| crystal | symmetry | system | functional | result |
|---|---|---|---|---|
| IrDySi3 | I4mm, tetragonal | +2% strain along the [100] axis, no transverse cell relaxation | PBEsol | nearest-neighbor distance averaged over all atoms 2.488 Å; d_min(Ir–first shell) 2.327 Å; maximum first-shell Ir–neighbour separation r_max 2.370 Å |
| rhombohedral BN | - | under biaxial strain of +1.5% in the (0001) plane, other dimensions fixed | r2SCAN+rVV10 | nearest-neighbor distance averaged over all atoms 1.466 Å; d_min(B–first shell) 1.466 Å; maximum first-shell B–neighbour separation r_max 1.466 Å |